polar orthorhombic (Pca21) HfO2 with Ca on 3.12% of the cation sites and compensating vacancies on 1.56% of the O sites ((001) film at -1% biaxial strain, one quasi-random Hf31CaO63 cell, single domain, axis 1 the long one and 3 along the polarization as counted from fluorite) was studied in DFT (PBEsol) (remark: not checked against measurements), where its piezoelectric coefficient e<sub>33</sub> equals -0.95 C/m2, its piezoelectric coefficient e<sub>31</sub> equals -0.95 C/m2, its piezoelectric coefficient e<sub>32</sub> equals -1.36 C/m2, its piezoelectric coefficient e<sub>15</sub> equals -0.09 C/m2 and its piezoelectric coefficient e<sub>24</sub> equals 0.69 C/m2.
C<sub>2</sub>H<sub>5</sub> adlayer on the Al-terminated θ-CuAl<sub>2</sub>(001) surface (periodic surface cell of 1.46 square nanometres) was studied in rev-vdW-DF2 (remark: not checked against measurements), where its mean reaction energy per adsorbate for forming the adlayer from CH<sub>4</sub>(g) and H<sub>2</sub>(g), at 0.7 nm⁻² equals 0.85 eV, its mean reaction energy per adsorbate for forming the adlayer from CH<sub>4</sub>(g) and H<sub>2</sub>(g), at 1.4 nm⁻² equals 0.83 eV and its mean reaction energy per adsorbate for forming the adlayer from CH<sub>4</sub>(g) and H<sub>2</sub>(g), at 2.7 nm⁻² equals 0.81 eV.
Within LAK + Landauer transport, the MnP-type NiSi(010) / 12.3 F atoms per nm² / MnP-type NiSi(010) junction (listed from the bottom up, close-packed rows parallel) (remark: the same calculation in r2SCAN missed its lab check on sharp joins of pure metals; an idealized interface) is found to have an areal resistance of 15.6 fΩ m², an average reflection probability R of 89.6 % and a conductance per area from the Landauer formula of 0.05737 ×10¹⁵ S/m².
O vacancy with 2 added H atoms near the amorphous Al<sub>2</sub>O<sub>3</sub>/amorphous In<sub>3</sub>GaZn<sub>2</sub>O<sub>8</sub> interface (distance from interface 2 into the amorphous In<sub>3</sub>GaZn<sub>2</sub>O<sub>8</sub>: 6.7 Å) was studied in DFT (r2SCAN) (remark: one site in one model; the defect moves or rebonds away from this site; a lower structure may be missing; the passivant doesn't stay bonded at the defect; an unsure charge correction; not checked against measurements), where its passivation energy with respect to molecular H<sub>2</sub> for E<sub>F</sub> at midgap of amorphous In<sub>3</sub>GaZn<sub>2</sub>O<sub>8</sub> (exothermic < 0) equals -2.25 eV.